Computed values

| Crystal | System | Method | Remark | Result |
|---|---|---|---|---|
| missing C atom near the interface of SiO₂ on the polar faces of 4H-SiC | 6.4 Å into the 4H-SiC from interface 1, the Si face, (0001), of 4H-SiC against SiO2, at a site bonded to 4 Si | HSE06 | one site in one model | net spin moment (charge state +1) 1 μB; shortest distance across the vacancy, Si-Si (charge state +1) 3.04 Å; largest Hirshfeld spin of one atom, on Si (charge state +1) 0.18 μB |
| near-interfacial O vacancy with incorporated hydrogen and fluorine in the all-amorphous SiO₂/InGaZnO₄ heterostructure (model no. 2) | 0.4 Å into the amorphous SiO2 from interface 1 | HSE06 | one site in one model; its depth differs with its charge | net spin moment (charge state +2) 0.00 μB |